Computed values

(2-1-13)-oriented Ca₃GeN₃ surface (R-3); r2SCAN; surface energy 1.12 J/m²
AgMg₂AlSe₄ (Pmn2₁); r2SCAN+rVV10; density 4.11 g/cm³; energy above competing phases 10 meV/atom; cohesive energy 3.75 eV/atom
chalcopyrite CdSnP2 (I-42d); r2SCAN, without spin-orbit coupling, at 300 K; density-of-states mass of the electrons 0.08 mₑ; density-of-states mass of the holes 0.48 mₑ
(10-1)-oriented MnFeSi₂ surface (P2₁); r2SCAN; surface energy 1.75 J/m²
Li3VO4 (Pmn21); r2SCAN; density 2.69 g/cm³; cohesive energy 5.15 eV/atom
Cs₂K(CO₃)F (C2); r2SCAN; net moment 0.00 μB per atom
Ca₃AsCl₃ (Pm-3m); HSE06; calculated band gap 2.76 eV
MgCdZn₂S₄ (I-42m); r2SCAN; net moment 0.00 μB per atom